| Formula | Symmetry | Functional | Calculated band-gap energy [eV] |
|---|---|---|---|
| NiMnTe<sub>2</sub>O<sub>8</sub> | #164 | PBEsol+DMFT | 0.77 |